At the r²SCAN+rVV10 level, SiH2(NEt2)2 adsorbed on bare Pd(111) (molecularly adsorbed at 0.61 per nm²) (remark: at best metastable, as a reacted form is lower in r2SCAN+rVV10) shows a d_min(H_ads-Pd_surf) of 2.04 Å, a largest change in C–H bond distance upon adsorption of 0.045 Å, a largest change in Si–N bond distance upon adsorption of 0.028 Å and a largest change in C–N bond distance upon adsorption of -0.014 Å.